DFT results

When InAl3Sb4 (Pmm2) is calculated with r2SCAN, the volume is 30 Å^3/atom.